First-principles data

We ran rev-vdW-DF2 on WMnP₂Br₂ (P6̄m2) and found that its density is 5.437 g cm⁻³, its average nearest-neighbor distance is 2.536 Å, its lattice parameter a is 3.672 Å, its unit-cell parameter c is 12.04 Å and its mean Mn-site bond distance (CN = 6) is 2.707 Å. When Rb₄Ni₂O₅ (P2₁/c) is calculated with r2SCAN, the largest local spin magnetic moment μ_spin is 1.730 μ_B.